Relaxed structures from a DFT study of interstitial O near the interface of orthorhombic Hf0.5Zr0.5O2(100) on amorphous SiO2

They can include metastable forms and reference structures, such as a clean host or a free molecule. Learned potentials proposed many of the starting structures, and made any amorphous part.

A periodic cell (Hf50O349Si74Zr50), relaxed in HSE06:
523
Lattice="11.3553 11.343 0 -11.2586 11.343 0 0 0 25.8547" pbc="T T T"
O -1.622 7.983 0.008
O -0.12 10.266 0.048
O -1.581 19.331 0.046
O 2.885 5.997 0.127
O -0.068 21.58 0.097
O -6.355 7.649 0.236
O 4.953 7.638 0.201
O -4.511 12.399 0.183
O 6.77 12.429 0.159
O 2.927 17.35 0.158
O 0.345 6.784 0.317
O -4.042 8.85 0.252
O 7.255 8.85 0.285
O -1.946 13.233 0.284
O 9.346 13.222 0.297
O 0.389 18.139 0.331
O -8.868 10.919 0.385
O 2.442 10.919 0.353
O -6.36 15.471 0.401
O 4.943 15.489 0.406
Zr -2.186 4.129 0.957
Hf 1.101 4.976 0.956
Hf 3.537 9.276 0.978
Zr -8.866 13.158 0.967
Zr 2.459 13.183 0.96
Zr -2.147 15.469 0.958
Hf 1.141 16.328 0.955
Hf -7.759 9.293 1.058
Zr -0.032 8.602 1.198
Zr 4.63 5.833 1.286
Zr -4.479 10.682 1.294
Zr 6.816 10.721 1.265
Zr 4.688 17.194 1.306
Zr 0.004 19.928 1.265
Hf -3.086 7.403 1.399
Hf -0.803 11.95 1.442
Hf -5.36 14.109 1.359
Hf 5.951 14.139 1.362
Hf -3.046 18.736 1.424
Hf 10.48 11.924 1.469
O 8.746 10.746 1.787
O -2.519 10.754 1.753
O -7.029 12.941 1.78
O 4.287 12.963 1.793
O -0.349 15.06 1.85
O -0.391 3.749 1.853
O -4.726 6.225 1.872
O 1.838 8.483 1.862
O -4.691 17.555 1.876
O 1.896 19.82 1.898
O 5.281 10.078 2.345
O -6.009 10.091 2.407
O -3.586 14.663 2.432
O 7.717 14.7 2.421
O 2.061 14.751 2.443
O 0.905 1.075 2.468
O 2.005 3.378 2.454
O 0.983 12.429 2.456
O -2.428 5.626 2.593
O 3.156 5.555 2.616
O -1.415 7.941 2.561
O 4.094 7.874 2.57
O -2.388 16.941 2.592
O 3.229 16.935 2.65
O -1.401 19.272 2.594
O -7.16 7.917 2.663
O -0.282 10.238 2.692
O 6.521 12.369 2.746
O -4.794 12.357 2.754
O -0.292 21.571 2.752
O 0.69 6.173 2.93
O 0.747 17.518 2.926
O -3.829 8.717 2.952
O 7.446 8.675 3.027
O -8.313 10.753 3.046
O -5.982 15.344 2.995
O 5.333 15.417 2.998
O -1.519 1.692 3.086
O 3.026 10.749 3.05
O -1.466 12.975 3.108
Zr 0.25 2.853 3.62
Zr 2.373 7.31 3.597
Zr -6.686 11.851 3.618
Zr 4.642 11.852 3.624
Zr 0.31 14.184 3.617
Zr -4.227 16.429 3.65
Zr 2.467 18.679 3.624
Zr -4.255 5.148 3.655
Zr -2.038 9.703 3.728
Hf 5.532 8.545 3.826
Zr 9.181 9.673 3.834
Hf 3.428 4.075 4.014
Hf -1.015 6.317 4.026
Hf -5.663 8.608 3.966
Hf -10.077 10.876 3.995
Hf 1.264 10.88 3.98
Hf -3.319 13.146 4.023
Hf 8.007 13.225 4.008
Hf 3.474 15.436 4.014
Hf -0.95 17.616 4.02
O 5.651 6.405 4.372
O -0.955 4.268 4.528
O -5.473 6.559 4.478
O 1.244 8.797 4.487
O -3.198 11.105 4.536
O -7.757 13.333 4.468
O 3.567 13.35 4.455
O -0.903 15.566 4.529
O 1.311 20.143 4.519
O 8.172 11.257 4.559
O 0.495 1.28 5.029
O 5.223 10.313 5.004
O -6.24 10.355 5.034
O 0.584 12.62 5.028
O 2.758 5.817 5.102
O -1.726 8.113 5.059
O -3.965 14.884 5.062
O 7.36 14.962 5.067
O 2.814 17.173 5.119
O -1.603 19.348 5.063
O 1.679 3.552 5.233
O -2.822 5.858 5.226
O 3.907 8.105 5.197
O 1.744 14.897 5.235
O -2.791 17.122 5.221
O -7.356 8.098 5.269
O -0.57 10.383 5.279
O 6.208 12.75 5.313
O -0.57 21.701 5.322
O -5.054 12.634 5.356
O 6.675 8.193 5.586
O 0.207 6.551 5.706
O -4.335 8.836 5.665
O -8.84 11.098 5.724
O 2.556 11.105 5.685
O -2.074 13.359 5.75
O -6.599 15.577 5.732
O 4.734 15.645 5.707
O 0.265 17.849 5.722
O 7.632 9.227 5.758
O 9.227 13.423 5.767
Zr 4.596 6.341 6.242
Zr -2.185 4.116 6.309
Zr 0.098 8.636 6.274
Zr -4.446 10.893 6.299
Zr 6.872 11.128 6.338
Zr -8.947 13.147 6.284
Zr 2.38 13.147 6.278
Zr -2.137 15.387 6.3
Zr 4.623 17.718 6.29
Zr 0.137 19.959 6.278
Hf -3.179 7.451 6.597
Hf -7.658 9.697 6.62
Hf 3.711 9.684 6.584
Hf -0.873 11.976 6.616
Hf 10.407 12.001 6.622
Hf 1.382 5.147 6.652
Hf -5.4 14.224 6.674
Hf 5.902 14.311 6.677
Hf 1.429 16.475 6.665
Hf -3.06 18.653 6.659
O -4.876 6.26 7.114
O 1.956 8.607 7.123
O -4.824 17.446 7.11
O 1.98 19.917 7.146
O -0.348 4.029 7.182
O -2.617 10.855 7.181
O -7.125 13.083 7.191
O 4.199 13.127 7.19
O -0.3 15.317 7.172
O 8.673 10.977 7.273
O 0.824 1.157 7.594
O -1.401 7.98 7.638
O 5.47 10.268 7.618
O 0.903 12.475 7.584
O 3.167 5.686 7.674
O -5.901 10.251 7.657
O -3.617 14.769 7.73
O 7.682 14.826 7.729
O 3.205 17.024 7.697
O -1.315 19.304 7.684
O -2.525 5.728 7.85
O 4.315 8.001 7.827
O -0.254 10.231 7.828
O -0.231 21.581 7.839
O 2.002 3.417 7.938
O -7.029 8.001 7.873
O 2.051 14.747 7.949
O -2.444 17.02 7.858
O -4.731 12.506 7.995
O 6.569 12.576 7.982
O 0.78 6.313 8.325
O 7.542 8.513 8.332
O -3.778 8.602 8.322
O -1.517 1.826 8.433
O -8.236 10.838 8.38
O 3.11 10.836 8.354
O -1.466 13.11 8.421
O -6.006 15.269 8.449
O 5.297 15.353 8.428
O 0.826 17.612 8.355
Zr -4.35 5.257 8.922
Zr 2.534 7.455 8.856
Zr 9.23 9.748 8.886
Zr -2.063 9.756 8.883
Zr -4.324 16.55 8.928
Zr 2.558 18.793 8.889
Zr 0.195 2.912 8.952
Zr -6.512 11.999 8.967
Zr 4.795 12.01 8.966
Zr 0.24 14.236 8.952
Hf -10.088 10.839 9.149
Hf 1.255 10.831 9.136
Hf -1.074 6.443 9.177
Hf -1.014 17.776 9.214
Hf -5.595 8.73 9.292
Hf 5.735 8.716 9.275
Hf 3.433 4.05 9.357
Hf -3.313 13.276 9.355
Hf 8.006 13.307 9.366
Hf 3.476 15.408 9.361
O 1.242 8.783 9.647
O -5.59 6.643 9.693
O 5.708 6.62 9.673
O 1.265 20.126 9.661
O -0.971 4.389 9.835
O -0.915 15.712 9.841
O -2.977 11.293 9.984
O 8.325 11.313 9.996
O -7.71 13.328 10.008
O 3.606 13.333 9.999
O 0.656 1.239 10.099
O 0.724 12.571 10.089
O 2.746 5.852 10.244
O -1.686 8.181 10.227
O 5.207 10.492 10.217
O -6.13 10.489 10.251
O 2.792 17.193 10.266
O -1.639 19.519 10.252
O -2.875 6.003 10.404
O -0.561 10.399 10.358
O -3.938 15.053 10.422
O 7.369 15.082 10.414
O -2.827 17.326 10.404
O -0.538 21.743 10.367
O 3.917 8.226 10.524
O 1.623 3.566 10.63
O -7.406 8.225 10.552
O -5.044 12.81 10.641
O 6.261 12.828 10.633
O 1.676 14.902 10.638
O -4.271 8.985 10.941
O 7.047 8.986 10.93
O 0.026 6.582 11.007
O 0.078 17.92 11.029
O -9.042 10.861 11.125
O 2.302 10.864 11.108
O -2.074 13.573 11.14
O -6.579 15.677 11.052
O 4.724 15.678 11.054
O -2.136 2.246 11.151
Zr 4.466 6.43 11.435
Zr 0.146 8.688 11.437
Zr -2.25 4.312 11.499
Zr -9.079 12.907 11.517
Zr 2.236 12.911 11.513
Zr -2.202 15.636 11.499
Zr 4.515 17.777 11.453
Zr 0.187 20.038 11.457
Zr -4.561 10.983 11.692
Zr 6.753 10.993 11.677
Hf -1.27 11.767 11.662
Hf 10.025 11.775 11.668
Hf 1.244 5.29 11.848
Hf -3.061 7.589 11.832
Hf -3.01 18.923 11.832
Hf 1.294 16.624 11.867
O 6.394 6.415 12.142
Hf -5.346 14.406 12.112
Hf 5.963 14.419 12.113
O -4.91 6.413 12.155
O 1.834 8.26 12.28
Hf -7.952 9.531 12.323
Hf 3.363 9.519 12.314
O 1.876 19.612 12.299
O -0.432 4.018 12.517
O -0.385 15.354 12.526
O 0.271 1.506 12.595
O -2.844 11.148 12.6
O 8.455 11.155 12.609
O 0.331 12.846 12.59
O 3.018 5.839 12.825
O 3.064 17.186 12.84
O -1.401 8.21 12.873
O -0.332 10.352 12.94
O -1.357 19.548 12.89
O -0.298 21.698 12.947
O -2.517 5.837 12.994
O -7.794 12.338 12.971
O 3.516 12.36 12.973
O -2.474 17.171 12.99
O -6.132 10.414 13.09
O 5.171 10.424 13.07
O -5.178 12.632 13.144
O 6.132 12.639 13.134
O -6.677 7.772 13.182
O 4.627 7.775 13.165
O -3.805 15.181 13.228
O 7.508 15.19 13.228
O 1.896 3.291 13.271
O 1.945 14.639 13.282
Si 0.284 2.889 13.407
Si 0.335 14.224 13.413
O -4.004 8.323 13.524
O 7.298 8.321 13.519
Si -5.186 7.277 13.568
Si 6.116 7.275 13.556
O -6.729 14.771 13.569
O 4.584 14.784 13.575
O 0.815 5.873 13.767
Si -6.469 11.868 13.788
Si 4.841 11.875 13.778
O 0.861 17.211 13.783
Si -0.962 9.3 14.015
Si -0.921 20.645 14.026
Si -3.487 5.189 14.145
Si -3.445 16.527 14.141
O -8.59 9.88 14.191
O 2.717 9.878 14.175
Si 2.289 6.144 14.316
Si 2.335 17.489 14.331
Si 3.166 3.524 14.383
Si 3.219 14.871 14.39
O -4.807 6.062 14.613
O -4.769 17.401 14.6
O 0.316 8.743 14.813
O 0.36 20.096 14.824
O -0.269 2.682 14.86
O -0.228 14.015 14.861
O -2.092 9.607 15.13
O 9.204 9.61 15.137
O 2.902 4.906 15.165
O 2.542 7.461 15.191
Si 1.883 8.947 15.179
O 2.953 16.251 15.178
O 2.582 18.806 15.206
Si 1.928 20.294 15.192
O -6.507 12.024 15.414
O 4.808 12.023 15.406
O -2.616 5.003 15.488
O -8.399 13.712 15.478
O 2.919 13.715 15.485
O -2.576 16.35 15.486
O -10.901 11.641 15.988
O 0.398 11.641 15.985
Si -0.244 1.774 16.193
Si -0.208 13.114 16.199
Si -7.167 13.179 16.373
Si 4.155 13.177 16.371
O -1.79 7.36 16.458
O -6.208 14.491 16.544
O 5.118 14.486 16.545
O -1.744 18.706 16.463
Si -2.088 8.949 16.626
O -1.76 12.927 16.602
O 9.56 12.932 16.596
Si -2.044 20.295 16.632
Si -1.902 5.776 16.731
O 1.79 9.564 16.694
Si -1.861 17.12 16.731
O 1.833 20.908 16.709
O -0.508 5.019 17.056
Si 0.549 10.498 17.148
O -0.47 16.36 17.061
Si 0.593 21.845 17.158
O 0.546 2.644 17.3
O 0.578 13.985 17.308
O -3.779 14.399 17.345
O 7.547 14.401 17.349
O -3.513 9.152 17.425
O 7.791 9.155 17.431
O -0.849 9.682 17.391
O -0.808 21.032 17.395
Si -5.237 14.914 17.764
Si 6.087 14.91 17.765
O -7.603 12.744 17.878
O 3.723 12.739 17.877
Si -2.566 13.503 17.871
Si 8.76 13.504 17.871
Si -0.219 3.815 18.114
O -2.682 5.567 18.114
Si -0.189 15.157 18.123
O -2.648 16.91 18.108
O -5.182 16.49 18.152
O 6.139 16.486 18.157
O -10.474 11.342 18.516
O 0.849 11.336 18.504
O -1.559 3.093 18.707
O -3.158 12.268 18.706
O 8.172 12.262 18.7
O -1.533 14.436 18.707
Si -4.227 8.911 18.89
Si 7.08 8.913 18.896
Si -3.979 5.803 19.008
Si -3.942 17.147 19.004
O -5.725 14.083 19.059
O 5.604 14.077 19.06
O -5.839 9.059 19.184
O 5.469 9.065 19.189
O 0.673 4.328 19.329
O -4.004 7.375 19.284
O 7.301 7.375 19.287
Si -7.035 13.188 19.349
Si 4.293 13.183 19.348
O 0.689 15.667 19.35
O 1.289 6.892 19.686
O 1.328 18.223 19.695
O -3.508 9.939 19.906
O 7.798 9.943 19.913
Si 0.326 10.94 19.98
Si -2.8 11.381 20.002
Si 8.508 11.385 20.007
O 0.628 20.697 20.039
Si 0.368 22.27 19.991
O 0.595 9.37 20.056
O -1.23 11.209 20.127
O -6.595 11.872 20.147
O 4.734 11.867 20.146
O 10.075 11.206 20.162
O -3.85 5.063 20.43
Si 1.161 5.429 20.369
O -8.213 8.696 20.416
O 3.104 8.692 20.429
O -7.987 14.002 20.394
O 3.341 13.998 20.393
O -3.815 16.395 20.419
Si 1.194 16.766 20.387
Si 1.563 8.221 20.571
Si -6.61 8.786 20.608
Si 4.707 8.786 20.615
Si 1.604 19.559 20.568
O 2.623 5.089 20.932
O 2.657 16.417 20.936
O 1.047 11.776 21.14
O -10.251 11.735 21.16
O -6.193 15.679 21.243
O 5.115 15.708 21.221
O -3.273 12.188 21.291
O 8.02 12.211 21.28
Si 3.548 3.892 21.444
O -6.095 7.445 21.358
O 5.238 7.445 21.352
Si 3.608 15.238 21.436
O 0.172 5.523 21.652
O -6.247 9.933 21.695
O 5.064 9.932 21.707
Si -6.589 11.498 21.726
Si 4.727 11.499 21.727
Si -4.682 15.937 21.698
Si 6.621 15.957 21.701
O 0.219 16.872 21.68
O 1.055 7.938 22.087
O 1.104 19.289 22.089
O -4.031 14.577 22.247
O 7.256 14.591 22.258
O -8.002 11.738 22.413
O 3.305 11.749 22.391
Si -4.024 12.985 22.438
Si 7.278 12.998 22.438
O -5.52 12.392 22.542
Si -9.577 11.959 22.595
Si 1.734 11.989 22.57
O 5.787 12.394 22.552
O -4.806 5.764 22.841
Si 0.447 6.617 22.821
O -4.743 17.089 22.836
Si 0.494 17.978 22.841
Si -5.834 7.018 22.9
Si 5.498 7.008 22.891
O 3.329 3.648 23.035
O 3.41 14.996 23.032
O 1.37 2.095 23.176
O 1.436 13.465 23.163
O 4.109 6.673 23.628
O -0.901 6.764 23.689
O -10.1 10.892 23.707
O 1.207 10.92 23.678
O 4.144 18.02 23.655
O -0.856 18.13 23.707
O 1.623 6.202 23.831
O -5.133 8.215 23.758
O 6.217 8.191 23.754
O -3.184 12.735 23.801
O 8.129 12.749 23.795
O 1.665 17.575 23.86
Si 2.478 2.828 24.148
Si 2.545 14.188 24.142
Si 2.841 6.924 24.631
Si 2.885 18.29 24.668
O -7.974 13.069 24.987
O 3.347 13.082 24.982
O 2.672 8.455 25.118
Si 5.901 8.668 25.247
O 2.735 19.817 25.166
Si -1.109 6.441 25.28
Si -5.426 8.678 25.259
Si -10.189 11.077 25.294
Si 1.124 11.105 25.263
Si -3.328 13.244 25.299
Si 7.977 13.26 25.293
Si -1.067 17.801 25.297
O 1.848 3.564 25.506
O -0.622 4.8 25.532
O 1.91 14.924 25.497
O -0.578 16.155 25.546
O -6.094 10.101 25.648
O 5.215 10.092 25.591
O -3.816 14.744 25.656
O 7.497 14.761 25.651
O 0.564 1.198 25.809
O -2.657 5.897 25.836
O 0.635 12.568 25.794
O -2.616 17.247 25.844
